| Compound | Space group | System | Functional | Remark | Result |
|---|---|---|---|---|---|
| B4C | Cm | Sn on C's site, on the 2a site with 6 B neighbours at a mean 1.74 Å | DFT (r2SCAN) | - | Bader charge of the Sn atom in charge state 0 0.75 e; Bader charge of the Sn atom in charge state -2 0.79 e |
| (110)-oriented rutile SnO$_{2}$ with a bare surface | - | top Sn atom (originally bonded to 5 O) carrying 3 CF3COO (the surface has 3 H on its O atoms), 1.29 nm² cell | r2SCAN+rVV10 | a state may be metastable; sensitive to the slab's thickness | Sn Bader charge 2.57 e; Q$_{Bader}$(ligands, total) -2.13 e; outward movement of the Sn atom 1.23 Å; shortest Sn–surface bond length 2.12 Å; number of surface atoms still bonded to the Sn atom 4 |
| rhombohedral ZnInGaO$_{4}$ | R3m, no. 160 | point defect Sn$_\text{Ga}$ | DFT (r2SCAN) | - | Bader charge of the Sn atom in charge state +1 2.52 e |
| m-ZrO$_{2}$ | - | point defect Sn$_\text{Zr}$ | DFT (r2SCAN) | - | Bader charge of the Sn atom in charge state 0 2.59 e; Bader charge of the Sn atom in charge state -2 1.56 e |
| anatase TiO$_{2}$ | I4$_{1}$/amd, no. 141 | point defect Sn$_\text{Ti}$ | DFT (r2SCAN) | - | Bader charge of the Sn atom in charge state +2 2.63 e; Bader charge of the Sn atom in charge state 0 2.66 e |
| SnF$_{4}$ (001) | - | top Sn atom (originally bonded to 6 F) carrying 1 OCH3 (the surface has 1 F fewer), 1.65 nm² cell | r2SCAN+rVV10 | - | Sn Bader charge 2.76 e; Q$_{Bader}$(ligands, total) -0.49 e; outward movement of the Sn atom 0.08 Å; shortest Sn–surface bond length 2.05 Å; number of surface atoms still bonded to the Sn atom 4 |